beta-Li3O4P, F_O defect (site 2 of 3), 1/16 substitution by r²SCAN → ΔE_sub 1.91 eV
tetragonal Bi2O2S in I4/mmm, tetragonal, N_O defect, 1/10 substitution by GGA-PBEsol (remark: doubtful) → ΔE_sub 4.06 eV
trigonal S2SnTe2Zr in P3m1, trigonal, Ta_Zr defect, 1/4 substitution by GGA-PBEsol (remark: doubtful: it includes the strain energy of another functional's geometry) → ΔE_sub 2.13 eV
δ-MoN in P63mc, hexagonal, W_Mo defect (site 2 of 2), 1/16 substitution by PET-OMat-S (machine-learned potential) → ΔE_sub 0.42 eV
beta-N4Si3, Al_Si defect, 1/12 substitution by SevenNet-l3i5 (machine-learned potential) → ΔE_sub 1.20 eV
LiPt6Pd in P4/mmm, Cd substituting for Li, 1 in 4 by GGA-PBE (remark: doubtful) → ΔE_sub 1.08 eV
TiSi2O6 in C222, Bi substituting for Ti, 1 in 4 by GGA-PBE (remark: doubtful) → ΔE_sub 7.69 eV
orthorhombic hafnium zirconium niobium nitride Hf2ZrNbN4 in Cmmm, orthorhombic, F_N defect (next to 4 Hf, 1 Nb and 1 Zr), 1/16 substitution by GGA-PBEsol → ΔE_sub 0.93 eV
trigonal hafnium tungsten aluminum carbide Hf3WAl2C2 in P3m1, trigonal, B_C defect (next to 3 Hf and 3 W), 1/8 substitution by GGA-PBEsol → ΔE_sub 0.23 eV
HfWCN in P3m1, B substituting for C, 1 in 9 by r²SCAN → ΔE_sub 1.12 eV
Mn2IrCoGe2 in P-6m2, Ru substituting for Ir, 1 in 6 by PET-OMat-S (machine-learned potential) → ΔE_sub 0.21 eV
InGaAl4As6 in P2, S substituting for As (next to 4 Al), 1 in 12 by GGA-PBEsol → ΔE_sub 0.09 eV
CdHgS2 in R3m, Ga substituting for Cd, 1 in 7 by PET-MAD-S 1.6 (machine-learned potential) → ΔE_sub -0.10 eV
monoclinic niobium aluminum nitride Nb2AlN3 in C2/m, monoclinic, O_N defect (next to 3 Al and 3 Nb), 1/18 substitution by r²SCAN (remark: doubtful: it includes the strain energy of another functional's geometry) → ΔE_sub -1.96 eV
rhombohedral CGa2O in R3m, rhombohedral, N_O defect, 1/7 substitution by SevenNet-l3i5 (machine-learned potential) → ΔE_sub 2.06 eV
GaAlAs2 in P3m1, Hg substituting for Ga (site 3 of 3), 1 in 9 by r²SCAN (remark: doubtful: it includes the strain energy of another functional's geometry) → ΔE_sub 1.79 eV
β-InSe, S_Se defect, 1/16 substitution by r²SCAN+D3(BJ) → ΔE_sub -0.17 eV
orthorhombic intermetallic Ta2NbAl9 in Fmmm, orthorhombic, W_Ta defect, 1/6 substitution by PET-OMAD-S (machine-learned potential) → ΔE_sub 0.70 eV
monoclinic Al5As5Ga2Sb2 in Cm, monoclinic, Be_Al defect (site 1 of 5), 1/15 substitution by GGA-PBEsol (remark: doubtful) → ΔE_sub 0.62 eV
rhombohedral magnesium gallium aluminum oxide Mg2GaAl3O8 in R-3m, rhombohedral, Co_Al defect, 1/6 substitution by r²SCAN → ΔE_sub 4.94 eV
triclinic BiSbSeTe2 in P1, triclinic, Pb_Bi defect (next to 4 Se and 2 Te), 1/6 substitution by PET-OMat-S (machine-learned potential) (remark: doubtful: it includes the strain energy of another functional's geometry) → ΔE_sub -0.22 eV
hexagonal intermetallic NaLiHg in P-6m2, hexagonal, Ag_Li defect, 1/12 substitution by GGA-PBE (remark: doubtful) → ΔE_sub 0.06 eV
hexagonal Se2Te2TiW in P-6m2, hexagonal, S_Te defect, 1/8 substitution by optB88-vdW (remark: doubtful: it includes the strain energy of another functional's geometry) → ΔE_sub -1.57 eV
PtPdSi2 in Pmn21, Ge substituting for Si (site 1 of 2), 1 in 16 by LDA → ΔE_sub 0.34 eV